DFT results

gas-phase dissociative electron attachment e⁻ + TiF(NMe2) → TiF + NMe2⁻ by r²SCAN-D4//ωB97X-D3(BJ) (remark: not checked against measurements) => thermochemical threshold at 0 K 3.08 eV
gas-phase dissociative ionization e⁻ + GeMe3F → GeMe3⁺ + F + 2 e⁻ by ωB97M-V//ωB97X-D3(BJ) (remark: not checked against measurements) => thermochemical threshold at 0 K 12.00 eV
the reaction CH3NH2* → CH2NH2* + H* on Si-terminated C49-TiSi2(021) (axes a < c < b) by RPBE//rev-vdW-DF2 => forward barrier E_a,fwd, referenced to the adsorbed reactant 1.57 eV, apparent activation energy relative to the gas-phase reactant 1.05 eV
SiF4 on partially silylated alpha-cristobalite SiO2(101) with 2.4 OSiMe3 and 2.4 OH per nm², coverage 0.61 per nm², reacted: split into SiCH3F3 (with CH3 from the surface, unbound) and F (on Si), 1 Si-F bond opened by HSE06-D3//r²SCAN+rVV10 (remark: not checked against measurements; one of several forms of this termination; other products may be lower) => reactive adsorption energy relative to the gas-phase molecule (negative = exothermic) -0.92 eV
AB-type thermal ALD of Ru on Ru(10-15) (A = RuCp2, B = O2), doses: 10 Pa for 2 s then 100 Pa for 10 s, with 5 s purges by a mean-field microkinetic model on RPBE//rev-vdW-DF2 (worse than guessing on published processes) (remark: this model missed its lab check; every site acts as a step edge in the model; the precursor already loosens a ligand as it lands; the model has no sink for the precursor's carbon, so any that stays limits growth; saturation is unsure, as dense layers rebuild the surface; etching; that may be false, as this functional puts deposition too far uphill; etching may be this functional's error) => net Ru GPC at 300 °C -190 atoms/nm²
gas-phase reaction TaCl4(NC4H8) → TaCl4 + NC4H8, NC4H8: pyrrolidino by PBE0-D3(BJ) (remark: not checked against measurements) => enthalpy of bond dissociation at 298 K 304.0 kJ/mol, ΔS_rxn at 298 K and 1 bar 195 J/(mol K)
clean (111) facet of Cu, reaction SiH3(NiPr2) → C6H16NSi* + H* (by C-H scission; SiH3(NiPr2) = (diisopropylamino)silane), supercell area of 0.88 nm² by optB88-vdW//r²SCAN+rVV10 (remark: not checked against measurements) => energy of the adsorbed products relative to the separated reactants 0.24 eV
gas-phase reaction CuCl(py) → CuCl + pyridine, py: pyridine by a collision-limit estimate on ωB97M(2)//PBE0-D3(BJ) (remark: not checked against measurements) => upper-limit estimate of log10(k_∞ / s⁻¹) at T = 200 °C -5.2, upper-limit estimate of log10(k_∞ / s⁻¹) at T = 300 °C -1.2, upper-limit estimate of log10(k_∞ / s⁻¹) at T = 400 °C 1.6
reaction of SiF3(OSiH3) with NH3 in water to give SiF3(NH2) and SiH3(OH), in pure water, 1 M undissociated molecules, continuum solvation only by LC-ωPBE-D3(BJ)/SMD//B3LYP-D4 (remark: checked against only a few measurements) => ΔG at 25 °C 30.8 kJ/mol
Ir(111), with a quarter layer of O in fcc hollows (2×2), C atom (in C10H10Co2O4; bonded to O and Co, and to Ir of the surface) of reacted dicobalt hexacarbonyl tert-butylacetylene (split into C10H10Co2O4 (on Ir), CO (on Ir and O) and CO2 (with O from the slab, with no bond to the surface)), coverage 0.98 per nm² by r²SCAN ΔSCF on r²SCAN+rVV10 geometries (remark: not checked against measurements; other products may be lower) => core-level C 1s binding-energy shift (relative to C bonded to O and Co in gaseous CCTBA, after adding the adsorbate-free surface's work function) -1.85 eV, initial-state part of the C 1s shift (relative to C bonded to O and Co in gaseous CCTBA, after adding the adsorbate-free surface's work function) 0.97 eV, final-state (screening) part of the C 1s shift (relative to C bonded to O and Co in gaseous CCTBA, after adding the adsorbate-free surface's work function) -2.82 eV
fcc Co, substitutional Sc dopant (Sc_Co) by RPBE (remark: this method missed its lab check) => relaxation volume ΔV_rel 8.4 Å^3, biaxial strain coefficient of the formation energy, (111) plane, tensile strain positive -144 meV/%, formation energy change per unit tensile strain under [100] uniaxial stress -27 meV/%
vacancy of Pd in free-standing monolayer PdS2 (pentagonal) by rev-vdW-DF2 (remark: such values missed their lab check) => E(+1/0) - E_VBM -0.34 eV, E_CBM - E(+1/0) 1.64 eV, CTL (+1/0) w.r.t. vacuum -6.12 eV, E(0/-1) - E_VBM 0.74 eV, E_CBM - E(0/-1) 0.56 eV, CTL (0/-1) w.r.t. vacuum -5.04 eV
interstitial H near the interface of amorphous HfO2 on amorphous SiO2, 4.0 Å into the amorphous SiO2 from interface 2, bonded to 1 O at charge +1, bonded to 1 Si at charge -1 by HSE06 (remark: one site in one model; includes a wider rearrangement of the stack; its depth differs with its charge; this method missed its lab check) => (+1/-1) charge transition level above the a-HfO2 VBM 3.86 eV, conduction band minimum of amorphous HfO2 minus the (+1/-1) charge transition level 1.69 eV, (+1/-1) charge transition level above the a-SiO2 VBM 4.38 eV, conduction band minimum of amorphous SiO2 minus the (+1/-1) charge transition level 3.09 eV
phosphorus-doped oxide (PSG) with 1 P per 8 Si (Si32P4O74 cell), reaction P-O + H2 → P-H + H-O of one molecule with one P-O bond, at one 1.55 Å bond picked for a low transition state, with the attacked P bonded to 4 O, and the leaving O to 1 P and 1 Si at an angle of 147° to the bond, at the transition state by r²SCAN+rVV10 (remark: the glass is a bond-switching model; the highest of 2 saddles; the H passes by way of another atom; a higher saddle may lie on the way) => QTAIM charge of the attacked P center 3.69 e, Bader charge q(O) of the leaving atom -1.58 e, net Bader charge on the reacting molecule's attacking H -0.47 e, Bader charge of the transferred hydrogen 0.49 e
SbOCl2(OH)3²⁻ (aq), oct., spin mult. 1 by B3LYP-D4/C-PCM with no outer waters => d_min(Sb–Cl) 2.568 angstrom, longest bonded Sb–Cl distance 2.578 angstrom, Sb–O(oxo) bond distance 1.893 angstrom, d_min(Sb–OH) 2.024 angstrom, length of the longest antimony–hydroxide bond 2.036 angstrom
O⁺ formation from AuO⁺ by Au loss in the gas phase by ωB97M-V//ωB97X-D3(BJ) (remark: not checked against measurements; includes a large, rough spin-orbit shift) => dissociation energy at 0 K 6.15 eV